o-silicon phosphide / vdW-DF3-opt2 / formation enthalpy -0.15 eV per atom; vs expt.: formation enthalpy = -0.321 eV/atom (298 K, relative to white phosphorus)
InF3 [R-3c] / PET-OMat (a learned potential that was trained on PBE), at its own relaxed structure and not DFT's / formation enthalpy -2.49 eV per atom; vs expt.: formation enthalpy = -1189.9 kJ/mol (298 K)
perovskite KMgF3 [Pm-3m] / vdW-DF-cx / formation enthalpy -3.39 eV per atom
fluorite uranium dioxide / DFT (r2SCAN) / formation enthalpy -3.67 eV per atom; vs expt.: formation enthalpy = -1085 kJ/mol, or -3.7484 eV/atom (uraninite, 298.15 K, combustion calorimetry)